Simulation summary

At the DFT (r2SCAN) level, the barium magnesium titanium oxide BaMgTi2O6 [R3m] (remark: without LO-TO splitting) shows a maximum zone-center phonon frequency (no LO-TO splitting) of 836 cm^-1. According to DFT (r2SCAN), the Ag-Cu-Al compound AgCuAl2 [P-6m2] (under biaxial strain of -1.5% in the (0001) plane) has a density of states N(E) averaged over approximately EF ± 0.2 eV of 0.202 states/eV per atom and a half-trace of the in-plane stress tensor (compression negative) of -3.851 GPa.